First-principles data

Within DFT-PBEsol, Au5 Ti1 [Cmmm] (P = 10 GPa) (remark: without LO-TO splitting) is found to have a highest Γ-point phonon frequency of 231 cm^-1.
wurtzite ZnS (-1% (10-10) biaxial strain) was studied in DFT-HSE06, where its calculated minimum direct energy gap equals 3.496 eV. In the lab, unstrained ZnS (2H, P63mc) shows a band gap of 3.91 eV (2 K, gap at Gamma).
F6 Mn1 Sr1 [R-3m] was studied in N12, where its hole effective mass mh* harmonically averaged over directions equals 5.205 mₑ and its maximum site-projected spin moment equals 2.623 μ_B.
Ba1 Ge2 Mg4 Si1 [P4/mmm] was studied in HSE03, where its calculated band gap equals 0.0 eV.
Within DFT-PBEsol, V4NbB4 [I4/m] (on the lattice of V4NbC4) is found to have a density of states N(E) averaged over approximately EF ± 0.2 eV of 0.480 states/eV per atom.
Cd1 S4 Sc2 [P-42m] was studied in HSE03, where its calculated band gap equals 3.1 eV. In experiments on Cd1 S4 Sc2 (spinel, Fd-3m), the optical gap is 2.3 eV (optical absorption).
HfMg5 [Cmmm] was studied in DFT-HSE06, where its formation enthalpy equals 0.1 eV per atom.
ordered ReS1.25Se0.75 [Cm] was studied in r2SCAN+D3(BJ), where its average nearest-neighbor distance at the 6-coordinate Re site equals 2.449 Å.